First-principles data

When an In atom (neighbours O at 2.02, 2.10, 2.11, 2.20 and 2.27 Å; nearest metal Ga at 3.17 Å; 5.28 Å from the defect) at an O vacancy (charge +1; the missing O was bonded to 1 In and 2 Ga; nearest metals Ga at 2.1 Å, Ga at 2.5 Å, In at 2.6 Å, In at 3.3 Å and Ga at 3.3 Å) in amorphous In-Ga oxide (In:Ga = 2:1) is calculated with LAK on r2SCAN geometries (remark: not checked against measurements; a learned potential made the glass; it may ionize in a larger cell; the isotropic part lacks core polarization; this form is never the stable one in HSE06), the isotropic ¹¹⁵In hyperfine coupling is 204 MHz, the principal ¹¹⁵In hyperfine value (smallest in size) is 201 MHz, the principal ¹¹⁵In hyperfine value (middle in size) is 201 MHz and the principal ¹¹⁵In hyperfine value (largest in size) is 210 MHz.

When the gas-phase dissociative electron attachment e⁻ + IrF3 → IrF2 + F⁻ is calculated with ωB97M-V//ωB97X-D3(BJ) (remark: not checked against measurements), the thermochemical threshold energy at 0 K is -0.35 eV.

We ran LAK on r2SCAN geometries on an H atom (neighbours Ga at 1.54 Å (which has 3 O); nearest O at 2.65 and 2.83 Å) at an O vacancy holding two H (charge 0; as two H on metals; the missing O was bonded to 1 In and 2 Ga; nearest metals Ga at 1.9 Å, In at 2.4 Å, In at 3.1 Å, Ga at 3.3 Å and Ga at 3.4 Å) in indium gallium oxide (amorphous, 1 In per 2 Ga) (remark: such values missed their lab check, which had only other elements; a learned potential made the glass; includes a lasting rearrangement of the glass) and found that its quadrupole coupling C_Q of ²H is 0.082 MHz and its field-gradient asymmetry η is 0.10.

When the elementary step MoNI3* → MoNI2* + I* on β-Mo2N(001) (Mo/N termination) is calculated with harmonic transition-state theory on r2SCAN+rVV10//rev-vdW-DF2 (remark: the same calculation in rev-vdW-DF2 missed its lab check on barriers; the program warned about an electronic state), the log10 of the forward rate constant in s⁻¹ (200 °C) is 11.9, the log10 of the forward rate constant in s⁻¹ (300 °C) is 12.0, the log10 of the forward rate constant in s⁻¹ (400 °C) is 12.0 and the log10 of the backward rate constant in s⁻¹ (300 °C, per site at unit coverages) is 7.5.

We ran transition-state theory with Eckart tunneling on r2SCAN-D4//ωB97X-D3(BJ) on the gas-phase reaction Hf(CH3O)(MeCp)2(CH3) + Si(NH2)4 → Hf(CH3O)(MeCp)2(NH2) + Si(CH3)(NH2)3 (second reactant: a molecular model of an amino group; surface modeled: silicon nitride) (remark: not checked against measurements; another of the model's groups binds in the highest saddle, which may lie too low; part of the path wasn't followed, so the barrier may be higher) and found that its log10 of the rate constant in cm³ molecule⁻¹ s⁻¹ (100 °C, high-pressure limit) is -32.1, its log10 of the rate constant in cm³ molecule⁻¹ s⁻¹ (200 °C, high-pressure limit) is -28.9, its log10 of the rate constant in cm³ molecule⁻¹ s⁻¹ (300 °C, high-pressure limit) is -26.8 and its log10 of the rate constant in cm³ molecule⁻¹ s⁻¹ (400 °C, high-pressure limit) is -25.3.

We ran harmonic transition-state theory on RPBE//rev-vdW-DF2 on the reaction Sc(N(CH3)2)* → Sc(CH3NCH2)* + H* on Al/Sc-terminated Al3Sc(111) and found that its log10 of the forward rate constant in s⁻¹ (200 °C) is 3.8, its log10 of the forward rate constant in s⁻¹ (300 °C) is 5.4, its log10 of the forward rate constant in s⁻¹ (400 °C) is 6.6 and its log10 of the backward rate constant in s⁻¹ (300 °C, per site at unit coverages) is 5.7.

We ran rev-vdW-DF2//r2SCAN+rVV10 on the reaction O-H* + SiHCl3 → O-SiHCl2* + HCl (first ligand exchange) on a-SiO2 surface, OH coverage 4.1 nm⁻² (1.45 nm² supercell) (remark: not checked against measurements; one patch of a glass that a learned potential made) and found that its adsorption energy before reaction (negative if bound) is -0.58 eV, its reaction energy (from the separated reactants to the separated products) is -0.23 eV, its reaction energy (from the separated reactants to the separated products, at the best site found) is -0.51 eV, its reaction energy (from the separated reactants to the adsorbed products, before desorption) is -0.55 eV and its desorption energy of the gaseous product is 0.32 eV.

We ran ωB97M-V//ωB97X-D3(BJ) on the gas-phase dissociative ionization e⁻ + GeMe(vinyl) → GeMe + C2H3⁺ + 2 e⁻ (remark: not checked against measurements) and found that its thermochemical threshold energy at 0 K is 11.64 eV.